## reaction Mo((CH3)3CN)2(N(CH3)2)2* → Mo(CH3C(CH2)(CH3)N)((CH3)3CN)(N(CH3)2)2* + H* on Mo(110) precovered with 11.4 Si per nm², lateral cell area: 1.75 nm²
harmonic transition-state theory on RPBE//rev-vdW-DF2 results
remark: the surface itself rearranges; may be too fast, as any rise to the separated fragments isn't counted; the reactant is unbound in this method, so this means little
log₁₀ of the forward rate constant k_f (s⁻¹) at 200 °C: -1.8
log₁₀ of the forward rate constant k_f (s⁻¹) at 300 °C: 0.8
log₁₀ of the forward rate constant k_f (s⁻¹) at 400 °C: 2.6

## reaction Ru(chd)(CO)3* → Ru(cyclo[CH2CHCHCHCHCH])(CO)3* + H* on Ru(0001) precovered with 1.3 chd per nm², 1.59 nm² cell, chd: 1,3-cyclohexadiene
harmonic transition-state theory on RPBE//rev-vdW-DF2 results
remark: the search may have missed a lower arrangement of the layer; may be too fast, as any rise to the separated fragments isn't counted
log₁₀ of the forward rate constant k_f (s⁻¹) at 200 °C: 6.6
log₁₀ of the forward rate constant k_f (s⁻¹) at 300 °C: 8.0
log₁₀ of the forward rate constant k_f (s⁻¹) at 400 °C: 9.0
common logarithm of the reaction probability per surface collision from the gas phase at 300 °C, layer blocking not included: -5.5